Calculated properties

- Sn<sub>2</sub>NiF<sub>6</sub> (space group P-3), two-dimensional crystal, 1L: r2SCAN conduction band minimum below the vacuum level 3.98 eV